{"formula": "AgGa2NaO4", "sg": "R-3m", "case": "1/1 superlattice", "xc": "r2SCAN meta-GGA", "mean atomic volume [Å³/atom]": 12.1}